Computed values

According to r2SCAN on HSE06 geometries, Mn_Hf in monoclinic hafnium dioxide (space group P2₁/c) (charge -1, spin 2, about C1 symmetry, nucleus: O with 1 Mn at 1.93 Å and 2 Hf at 2.04 to 2.05 Å, 1.93 Å from the atom with the most spin) has a C_Q(¹⁷O) of -2.85 MHz and an integrated spin magnetization in the atom's Voronoi volume of -0.007 electrons. According to transition-state theory on optB88-vdW//r2SCAN+rVV10, the reaction [C2H5O]* + MoO2Cl2 → Cl* + [C2H5O]MoO2Cl at a full inhibitor layer of ethanol (bound by EtOH + OH* → C2H5O* + H2O; 4.7 per nm²) on amorphous Ta₂O₅ with 4.7×10¹⁴ OH/cm² (A = 1.27 nm², P = 10 Pa) (remark: not checked against measurements; from a constrained structure, not a true saddle; one patch of a glass that a learned potential made; the adsorbed product is only the whole precursor, with a bridging ligand; the products lie above the transition state; the slab has a lower form; with estimated vibrations) has a log₁₀ of the net reaction rate per surface site (s⁻¹) at 250 °C, side reactions ignored of 3.6, a log₁₀ of the net reaction rate per surface site (s⁻¹) at 400 °C, side reactions ignored of 2.9 and a log₁₀ of the net reaction rate per surface site (s⁻¹) at 550 °C, side reactions ignored of 2.1. At the harmonic transition-state theory on RPBE//rev-vdW-DF2 level, the H-transfer step from adsorbed NH₂NH to the Ru(101̄1) surface, NH₂NH* → NHNH* + H* shows a log10(k_f/s⁻¹) at 200 °C of 5.1, a log10(k_f/s⁻¹) at 300 °C of 6.5, a log10(k_f/s⁻¹) at 400 °C of 7.5 and a 300 °C reverse rate constant per site at unit coverages, log10(k/s⁻¹) of 0.5. According to r2SCAN-D4/SMD//B3LYP-D4 with no outer waters and a literature proton hydration energy, [Cu(OH)(H₂O)₅]²⁺ = [CuO(H₂O)₄]⁺ + H₂O + H⁺ (aqueous) (remark: the same calculation in ωB97M-V/SMD missed its lab check; the method's mean absolute error on like measurements is 4.0 log units; a ligand is largely a radical, so the oxidation state is only formal) has an acid dissociation constant (pKa) at 25 °C of -5.0.